Calculated properties

1. gaseous NbO(OH)2⁺, singlet, cation of: dihydroxooxoniobium: ωB97X-D3(BJ) zero-point energy 0.817 eV, lowest harmonic wavenumber 178 cm-1, highest harmonic wavenumber 3850 cm-1
2. gaseous BF(NH2)⁺, singlet, cation of: amidofluoroboron: ωB97X-D3(BJ) zero-point energy 0.866 eV, lowest harmonic wavenumber 374 cm-1, highest harmonic wavenumber 3588 cm-1